Task: estimate the r2SCAN meta-GGA result for ReN2 (P21/c).
Answer: net magnetic moment μ 0.00 μB per atom

Task: estimate the r²SCAN+rVV10 result for Ba2In2Bi3 (C2/m).
Answer: net magnetic moment μ 0.00 μB per atom

Task: estimate the r2SCAN meta-GGA result for Sr3TiO5 (P4/mmm).
Answer: net magnetic moment μ 0.00 μB per atom

Q: What does r²SCAN+U+rVV10 give for inverse spinel copper(II) gallate (#74)?
A: The net magnetic moment μ is 0.00 μB per atom.

Task: estimate the r²SCAN+rVV10 result for Cs2CaZrO4 (#13).
Answer: net magnetic moment μ 0.00 μB per atom

Task: estimate the r2SCAN meta-GGA result for RhCuAl2 (#123).
Answer: net magnetic moment μ 0.00 μB per atom

Q: What does HSE06 hybrid DFT give for monoclinic gallium telluride (#12)?
A: The net magnetic moment μ is 0.00 μB per atom.

Task: estimate the r²SCAN+rVV10 result for PbTeSe3 (#161).
Answer: net magnetic moment μ 0.00 μB per atom

Task: estimate the r²SCAN+rVV10 result for Y3Bi5O8I4Br4 (#35).
Answer: net magnetic moment μ 0.00 μB per atom

Q: What does r2SCAN meta-GGA give for Mg2SnO4 (magnesium orthostannate) (#62)?
A: The net magnetic moment μ is 0.00 μB per atom.

Q: What does r2SCAN meta-GGA give for W2Fe3Si (P63/mmc)?
A: The net magnetic moment μ is 1.22 μB per atom.

Task: estimate the r²SCAN+rVV10 result for Nd5Zn4I (P4/mmm) (remark: 4f moments left out; the magnetic order is undecided).
Answer: net magnetic moment μ 0.14 μB per atom

Task: estimate the r2SCAN meta-GGA result for KBaNiUO6 (#129).
Answer: net magnetic moment μ 0.00 μB per atom

Q: What does r2SCAN meta-GGA give for Hf4TaC4N (I4/m)?
A: The net magnetic moment μ is 0.00 μB per atom.

Task: estimate the r²SCAN+D4 result for LuTe3 (lutetium tritelluride) (#11).
Answer: net magnetic moment μ 0.00 μB per atom

Q: What does DFT (PBEsol) give for Na2Ti4O9 (sodium tetratitanate) (#165)?
A: The net magnetic moment μ is 0.00 μB per atom.

Task: estimate the r²SCAN+rVV10 result for Ba3InS4Cl (I4/mcm).
Answer: net magnetic moment μ 0.00 μB per atom

Task: estimate the r²SCAN+D4 result for 1T-ZrS2 (P-3m1).
Answer: net magnetic moment μ 0.00 μB per atom

Q: What does B3LYP give for Ca16HgSn15O48 (R3) (remark: the magnetic order is undecided)?
A: The net magnetic moment μ is 0.03 μB per atom.

Task: estimate the r2SCAN meta-GGA result for CdAl3Sb3Se (#160).
Answer: net magnetic moment μ 0.00 μB per atom

Task: estimate the r2SCAN meta-GGA result for hematite (ferric oxide).
Answer: net magnetic moment μ 0.00 μB per atom
Experiment gives it a saturation moment per atom of 0.002 μB (α (hematite), in a saturating field, along perpendicular to [111], weak ferromagnetic moment of canted antiferromagnet).

Task: estimate the r²SCAN+rVV10 result for AgTaS2 (#186).
Answer: net magnetic moment μ 0.00 μB per atom

Task: estimate the r²SCAN+rVV10 result for La2ON (I41/amd).
Answer: net magnetic moment μ 0.00 μB per atom

Task: estimate the r²SCAN+rVV10 result for Ga3AsO6 (#160).
Answer: net magnetic moment μ 0.00 μB per atom

Q: What does r2SCAN meta-GGA give for Sc8C5F3 (#115)?
A: The net magnetic moment μ is 0.00 μB per atom.

Task: estimate the r²SCAN+rVV10 result for HgSe (mercury selenide) (#51).
Answer: net magnetic moment μ 0.00 μB per atom

Q: What does r2SCAN meta-GGA give for Ti6Hg2PbC3 (#194)?
A: The net magnetic moment μ is 0.00 μB per atom.

Q: What does r2SCAN meta-GGA give for ZrTa2N (#129)?
A: The net magnetic moment μ is 0.00 μB per atom.

Task: estimate the r²SCAN+rVV10 result for TiNb2S6 (#164).
Answer: net magnetic moment μ 0.00 μB per atom

Q: What does r2SCAN meta-GGA give for BaCa4Pt2In (#140)?
A: The net magnetic moment μ is 0.00 μB per atom.

Task: estimate the r²SCAN+rVV10 result for Li2ZnGaAlS5 (#5).
Answer: net magnetic moment μ 0.00 μB per atom

Task: estimate the r2SCAN meta-GGA result for Na10TaGaP6 (#14).
Answer: net magnetic moment μ 0.00 μB per atom